scheelite-type AgIO4; DFT (r2SCAN); electron density of states mass 0.37 m_e; effective density of conduction states at 300 K 5.6e+18 per cm³; distance to the next conduction band 2.23 eV; hole mass 3.6 m_e; hole density of states mass 9.5 m_e; effective density of valence states at 300 K 7.4e+20 per cm³
C22H36CuN6O12 [P-1]; r2SCAN+rVV10; electron density of states mass 6.9 m_e; effective density of conduction states at 300 K 4.5e+20 per cm³; distance to the next conduction band of its spin 1.20 eV; distance to the conduction bottom of the other spin 1.25 eV; hole density of states mass 12 m_e; effective density of valence states at 300 K 1e+21 per cm³
Na3LiMo2O6 [P-1]; r2SCAN+U; electron density of states mass 4.1 m_e; effective density of conduction states at 300 K 2.1e+20 per cm³; distance to the next conduction band of its spin 1.14 eV; hole mass 5.0 m_e; hole density of states mass 5.7 m_e; effective density of valence states at 300 K 3.4e+20 per cm³
double perovskite Ca2InNbO6; DFT (r2SCAN); electron density of states mass 1.0 m_e; effective density of conduction states at 300 K 2.6e+19 per cm³; distance to the next conduction band 0.00 eV; hole mass 4.6 m_e; hole density of states mass 12 m_e; effective density of valence states at 300 K 1e+21 per cm³
triclinic MgVP2O7 [No. 2]; r2SCAN+U; electron density of states mass 0.61 m_e; effective density of conduction states at 300 K 1.2e+19 per cm³; distance to the next conduction band of its spin 0.27 eV; hole density of states mass 23 m_e; effective density of valence states at 300 K 2.9e+21 per cm³; distance to the next valence band of its spin 0.02 eV
AgIrF6 [C2/m]; DFT (r2SCAN); electron density of states mass 8.1 m_e; effective density of conduction states at 300 K 5.8e+20 per cm³; distance to the next conduction band of its spin 0.02 eV; hole density of states mass 23 m_e; effective density of valence states at 300 K 2.8e+21 per cm³; distance to the next valence band of its spin 0.21 eV
rhombohedral MnTi3Sn2(PO4)6 [No. 146]; r2SCAN+U; electron density of states mass 29 m_e; effective density of conduction states at 300 K 3.9e+21 per cm³; distance to the next conduction band of its spin 0.00 eV; distance to the conduction bottom of the other spin 0.01 eV; hole mass 29 m_e; hole density of states mass 17 m_e
beta-TaON [No. 14]; DFT (r2SCAN); electron density of states mass 0.94 m_e; effective density of conduction states at 300 K 2.3e+19 per cm³; distance to the next conduction band 0.45 eV; hole mass 1.5 m_e; hole density of states mass 3.6 m_e; effective density of valence states at 300 K 1.7e+20 per cm³
trigonal ErYO2Se [No. 156]; DFT (r2SCAN); electron density of states mass 1.0 m_e; effective density of conduction states at 300 K 2.6e+19 per cm³; distance to the next conduction band 2.20 eV; hole mass 0.76 m_e; hole density of states mass 2.0 m_e; effective density of valence states at 300 K 7.3e+19 per cm³
tetragonal RbHgClF2 [No. 123]; DFT (r2SCAN); electron density of states mass 0.30 m_e; effective density of conduction states at 300 K 4.1e+18 per cm³; hole mass 0.68 m_e; hole density of states mass 1.3 m_e; effective density of valence states at 300 K 3.6e+19 per cm³; distance to the next valence band 0.10 eV
orthorhombic Ti2SnTaO8 [No. 65]; r2SCAN+U; electron density of states mass 20 m_e; effective density of conduction states at 300 K 2.2e+21 per cm³; distance to the next conduction band of its spin 0.00 eV; hole mass 6.4 m_e; hole density of states mass 11 m_e; effective density of valence states at 300 K 9.3e+20 per cm³
CuAsCl [R-3m]; r2SCAN+rVV10; electron density of states mass 0.30 m_e; effective density of conduction states at 300 K 4e+18 per cm³; distance to the next conduction band 1.54 eV; hole mass 1.0 m_e; hole density of states mass 1.7 m_e; effective density of valence states at 300 K 5.4e+19 per cm³